{"formula": "antifluorite dimagnesium carbide", "case": "Sn incorporated on the Mg sublattice, 1 in every 32 substituted", "xc": "DSH", "computed widest DOS gap near the Fermi level E_F [eV]": 1.203, "computed ε(lowest unoccupied) − ε(highest occupied) [eV]": 0.000}
{"formula": "CuSn₂", "sg": "No. 225", "xc": "PBEsol", "cell volume per atom [Å³ per atom]": 21.7}
{"formula": "TaNbW₆", "sg": "No. 123", "case": "neutral W-site vacancy (site 1 of 3), 32-atom host supercell, chemical potentials taken from the elemental phases", "xc": "BLYP", "remark": "doubtful: it includes the strain energy of another functional's geometry", "formation energy [eV]": 4.09}
{"formula": "SrGa₂B₂O₇", "sg": "No. 63", "case": "neutral interstitial Ga, 48-atom host supercell, chemical potentials taken from the elemental phases", "xc": "PBEsol", "formation energy [eV]": 4.62}